First-principles data

ordered BiSbS1.5Te1.5 (P2/m), sheet, 2L by TASK -> ionization potential (IP) 5.02 eV
wurtzite MgS(11-20) surface (P63mc), film 18.1 angstroms in thickness by LDA -> ionization potential (IP) 6.72 eV
Na2LiPSe4 (I-4), (100) surface, 10.7 Å film by r²SCAN+D3(BJ) -> ionization potential (IP) 5.76 eV
RbMgSbBr6 (P312), (11-20) surface, 3.5 Å film by r2SCAN (remark: doubtful: the cell's symmetry or starting geometry may have kept it from a lower structure) -> ionization potential (IP) 6.62 eV
antifluorite Li2O(110) surface, film 11.3 angstroms in thickness by vdW-DF3-opt1 -> ionization potential (IP) 5.16 eV
potassium sodium iridium hydride K2NaIrH6 (Fm-3m), (110) facet, film 11.3 angstroms in thickness by HSE06 -> ionization potential (IP) 5.01 eV
FeIO6Sr(11-20) surface (P312), film 10.4 angstroms in thickness by BLYP (remark: not the ground state) -> ionization potential (IP) 5.36 eV
sodium tantalum sulfide Na3TaS4 (I-42m), (100) facet, film 6.2 angstroms in thickness by HSE06 -> ionization potential (IP) 6.05 eV